First-principles data

We ran the study of doping limits (r2SCAN+rVV10, against HSE06's band edges) on Cu2ZnSiSeS3 (Pc) and found that its p-type pinning energy relative to the VBM is 0.32 eV, its E_CBM − E_pin for n-type doping is 1.74 eV and its doping limit (lesser of n-type and p-type) is 0.32 eV. We ran the study of doping limits (r2SCAN, against HSE06's band edges) on PtGeS (Pca21) and found that its p-type pinning energy relative to the VBM is -0.40 eV and its E_CBM − E_pin for n-type doping is -0.80 eV. We ran the study of doping limits (r2SCAN, against HSE06's band edges) on CaSnO3 (R-3) and found that its p-type pinning energy relative to the VBM is 1.71 eV and its E_CBM − E_pin for n-type doping is 0.14 eV. When AgMgGaTe3 (C222_1) is calculated with the study of doping limits (r2SCAN, against HSE06's band edges), the p-type pinning energy relative to the VBM is 0.25 eV and the E_CBM − E_pin for n-type doping is 0.55 eV.